We ran r2SCAN with HSE06 band edges on Tm incorporated on the Ba sublattice in Ba$_4$Nb$_2$O$_9$ (space group No. 176) (4f position, fractional coordinates 1/3, 2/3, 0.14) and found that its zero-phonon transition energy for hole capture by the q = 0 defect is 4.00 eV, its lattice relaxation energy for hole capture by the 0 charge state is 1.09 eV, its mean phonon energy ħω for hole capture at q = 0 is 65 meV, its lower-bound Huang-Rhys factor for capture of a hole by the defect with charge 0 is 16.9, its classical hole capture barrier from the configuration coordinate diagram (initial charge 0) is 1.92 eV and its peak photon energy emitted if hole capture by the 0 charge state is radiative is 2.90 eV. We ran r2SCAN+rVV10 on Ba$_3$Al$_2$P$_4$(001) surface (space group No. 62) (terminated by P over 2 Al) and found that its half the trace of the surface stress tensor (tensile positive) is -0.3 N/m.